DFT results

Q: What does r2SCAN meta-GGA give for orthorhombic BaBi2S4 (Pnma)?
A: The electronic permittivity is 8.94, the lowest optical vibration at Γ is 20 cm⁻¹, the highest vibration at Γ, with the longitudinal shift is 296 cm⁻¹ and the mean frequency of the polar vibrations is 63 cm⁻¹.

Q: What does DFT (PBEsol) give for monoclinic La6RuPt (P2_1/m)?
A: The density is 7.93 g/cm³ and the states at Fermi level is 1.23 per eV per atom.

Task: estimate the r2SCAN meta-GGA result for rhombohedral InPb3 (R-3m).
Answer: magnetic moment 0.00 μB/atom

Task: estimate the r2SCAN meta-GGA result for Ni4H5 (R-3m).
Answer: magnetic moment 0.00 μB/atom

Task: estimate the the Bethe-Salpeter equation (on r2SCAN's bands) result for monoclinic antimony(III) oxychloride (P2_1/m).
Answer: binding energy of the lowest singlet exciton by the Bethe-Salpeter equation 0.335 eV and height of the first bright exciton above the lowest singlet 0.000 meV

Task: estimate the r2SCAN meta-GGA result for Zr2AuH2 (I4/mmm).
Answer: share of sunlight that a flat surface absorbs 47 %, plasmonic quality −ε1/ε2 at 633 nm 0.00, reflectance at 633 nm 46 %, transmittance of daylight through a film 10 nm thick 39 %, contrast of the reflectance between polarisations at 633 nm 3 points and ratio of the second-greatest to the greatest of the three principal plasma energies 1

Task: estimate the HSE06 hybrid DFT result for tetragonal KCuO (I4/mmm).
Answer: calculated least direct gap 2.87 eV, density 3.27 g/cm³ and energy above competing phases -62 meV/atom
In experiments on KCuO (KAgO type, I-4m2), the density is 3.32 g/cm³ (X-ray density).

Task: estimate the DFT-LDA result for trigonal Y2IrI2 (P-3m1).
Answer: volume 29.1 Å³/atom